Calculated properties

MnRu3Al2 (P4/mmm, tetragonal); PBEsol (remark: not the ground state; doubtful); MCA energy (positive for easy-axis anisotropy) 0.000 meV per atom; E_MCA/V (easy axis positive) 0.005 MJ/m³
CoPt3 (P4/mmm, tetragonal); WC (remark: doubtful); MCA energy (positive for easy-axis anisotropy) 0.477 meV per atom; E_MCA/V (easy axis positive) 5.400 MJ/m³ [measured: CoPt3 (phase not stated): magnetic anisotropy constant 0.38 MJ/m³ (uniaxial perpendicular Ku, polycrystalline MBE film grown on silica at 300 C)]
CoAg (R-3m, rhombohedral); PBEsol (remark: doubtful); MCA energy (positive for easy-axis anisotropy) -0.100 meV per atom; E_MCA/V (easy axis positive) -1.164 MJ/m³
Ru2RhCo4Ni (P4/mmm, tetragonal); PBEsol (remark: doubtful); MCA energy (positive for easy-axis anisotropy) -0.077 meV per atom; E_MCA/V (easy axis positive) -1.084 MJ/m³
Mn2PtPdNi2 (P4/mmm, tetragonal); PBEsol (remark: doubtful); MCA energy (positive for easy-axis anisotropy) 0.145 meV per atom; E_MCA/V (easy axis positive) 1.797 MJ/m³
Mn2AlAu (P4/mmm, tetragonal), same cell size and shape as Mn2AlZn; PBEsol (remark: doubtful); MCA energy (positive for easy-axis anisotropy) 1.844 meV per atom; E_MCA/V (easy axis positive) 23.58 MJ/m³
FePt6Cu (P4/mmm); PBEsol (remark: doubtful); MCA energy (positive for easy-axis anisotropy) 0.103 meV per atom; E_MCA/V (easy axis positive) 1.161 MJ/m³
CrIr7 (Fm-3m, cubic), +3% equibiaxial strain in (111); LDA (remark: doubtful); MCA energy (positive for easy-axis anisotropy) 0.021 meV per atom